DFT results

NbSnPtS6 (P3m1) was studied in r2SCAN+D3(BJ), where its lowest zone-centre optic mode frequency (negative when imaginary) equals 23.83 cm^-1.

Within SevenNet-0 (machine-learned potential), the iron titanium silicide Fe$_{4}$TiSi$_{3}$ (P4/mmm) is found to have a lowest zone-centre optic mode frequency (negative when imaginary) of 133.4 cm^-1.

Within DFT-HSE06, the calcium cadmium germanide CaCdGe (P4/nmm) is found to have a lowest zone-centre optic mode frequency (negative when imaginary) of 80.32 cm^-1.

RuTeSe (Pmn2$_{1}$) was studied in PET-OMat-S (machine-learned potential), where its lowest zone-centre optic mode frequency (negative when imaginary) equals 110.2 cm^-1, its direction-averaged lattice contribution to the thermal conductivity at 300 K equals 18.11 W/mK and its κ$_{l}$,avg (300 K, no isotope scattering) equals 20.30 W/mK.